BiCaO2I (Cmcm) was studied in r2SCAN, where its calculated density equals 6.24 g/cm^3, its energy relative to competing phases equals -82 meV/atom and its cohesive energy E_c equals 4.26 eV atom⁻¹.
Within r2SCAN, SrTiO3 (R3c) is found to have a calculated density of 5.10 g/cm^3, an energy relative to competing phases of -47 meV/atom and a cohesive energy E_c of 6.45 eV atom⁻¹. Experiment gives SrTiO3 (Pm-3m) a density of 5.1 g/cm³ (synthetic, specific gravity).
BaIn2GeTe6 (C2/m) was studied in r²SCAN+rVV10, where its calculated density equals 5.32 g/cm^3 and its cohesive energy E_c equals 3.30 eV atom⁻¹.
Sn2CuMn4Sb2 (Pmm2) was studied in r2SCAN, where its calculated density equals 7.14 g/cm^3, its energy relative to competing phases equals 52 meV/atom, its cohesive energy E_c equals 3.25 eV atom⁻¹ and its DOS at E_F equals 0.36 per eV per atom.
BaSr2Pt3 (P-62m) was studied in r²SCAN+rVV10, where its calculated density equals 8.88 g/cm^3, its energy relative to competing phases equals 9 meV/atom, its cohesive energy E_c equals 4.92 eV atom⁻¹ and its DOS at E_F equals 0.25 per eV per atom.
Within optB86b-vdW, Pb(AsF6)F3 (C2/c) is found to have a calculated density of 4.87 g/cm^3 and an energy relative to competing phases of 24 meV/atom.
Within r2SCAN, NiGdGe3 (Cmmm) is found to have a calculated density of 7.97 g/cm^3, an energy relative to competing phases of -6 meV/atom, a cohesive energy E_c of 4.66 eV atom⁻¹ and a DOS at E_F of 0.24 per eV per atom.
Within PBEsol, Ru2ScEr (P4/mmm) is found to have a calculated density of 10.11 g/cm^3 and a DOS at E_F of 0.93 per eV per atom.
Within r2SCAN, Cs2KAlO3 (C2/m) is found to have a calculated density of 4.33 g/cm^3 and a cohesive energy E_c of 4.15 eV atom⁻¹.
Within r2SCAN, strontium amide (Sr(NH2)2) (I4_1/amd) is found to have a calculated density of 2.41 g/cm^3, an energy relative to competing phases of -99 meV/atom and a cohesive energy E_c of 3.60 eV atom⁻¹. As measured, it has a density of 2.45 g/cm³ (anatase type, pycnometry).
BiKF4 (P4/mmm) was studied in r2SCAN, where its calculated density equals 5.48 g/cm^3, its energy relative to competing phases equals 23 meV/atom and its cohesive energy E_c equals 3.86 eV atom⁻¹.
Within r²SCAN+rVV10, AlTl3TeI4 (P1) is found to have a calculated density of 6.08 g/cm^3, an energy relative to competing phases of 76 meV/atom and a cohesive energy E_c of 2.75 eV atom⁻¹.
Within r2SCAN, PbAu2Pa (Fm-3m) is found to have a calculated density of 15.06 g/cm^3, an energy relative to competing phases of 110 meV/atom, a cohesive energy E_c of 4.34 eV atom⁻¹ and a DOS at E_F of 0.62 per eV per atom.
Within r2SCAN, Li8Pd5H7 (I4mm) (no spin) is found to have a calculated density of 4.89 g/cm^3, a cohesive energy E_c of 2.91 eV atom⁻¹ and a DOS at E_F of 0.10 per eV per atom.
chalcopyrite zinc silicon arsenide was studied in r2SCAN, where its calculated density equals 4.71 g/cm^3, its energy relative to competing phases equals -106 meV/atom and its cohesive energy E_c equals 3.25 eV atom⁻¹. In experiments on it, the density is 4.7 g/cm³ (chalcopyrite).
Within r2SCAN, calcium ferrite-type CaAl2O4 (Pnma) is found to have a calculated density of 3.99 g/cm^3, an energy relative to competing phases of 31 meV/atom and a cohesive energy E_c of 6.24 eV atom⁻¹. As measured, CaAl2O4 (monoclinic, P21/c) has a density of 2.98 g/cm³ (298 K).
NpRu2Si2 (I4/mmm) was studied in r2SCAN, where its calculated density equals 9.81 g/cm^3, its energy relative to competing phases equals -156 meV/atom, its cohesive energy E_c equals 6.12 eV atom⁻¹ and its DOS at E_F equals 0.51 per eV per atom.
Within r²SCAN+rVV10, GdSeCl (Pmmn) is found to have a calculated density of 5.15 g/cm^3, an energy relative to competing phases of 40 meV/atom and a cohesive energy E_c of 5.13 eV atom⁻¹.
alpha-TiNBr (Pmmn) was studied in r²SCAN+D4, where its calculated density equals 4.25 g/cm^3.
Within r2SCAN, BaSrAl6 (Amm2) is found to have a calculated density of 3.20 g/cm^3, an energy relative to competing phases of 31 meV/atom, a cohesive energy E_c of 3.43 eV atom⁻¹ and a DOS at E_F of 0.37 per eV per atom.
Au2Mg (I4/mmm) was studied in r2SCAN, where its calculated density equals 13.17 g/cm^3, its energy relative to competing phases equals 8 meV/atom, its cohesive energy E_c equals 3.32 eV atom⁻¹ and its DOS at E_F equals 0.29 per eV per atom.
calcium antimonide (Ca3Sb2) (Pnma) was studied in r2SCAN, where its calculated density equals 3.71 g/cm^3, its energy relative to competing phases equals 24 meV/atom and its cohesive energy E_c equals 3.46 eV atom⁻¹.
LaLiSiSe4 (Ama2) was studied in r²SCAN+rVV10, where its calculated density equals 4.67 g/cm^3, its energy relative to competing phases equals -7 meV/atom and its cohesive energy E_c equals 4.48 eV atom⁻¹.
Within r2SCAN, delafossite AgTmO2 is found to have a calculated density of 8.18 g/cm^3 and an energy relative to competing phases of -7 meV/atom.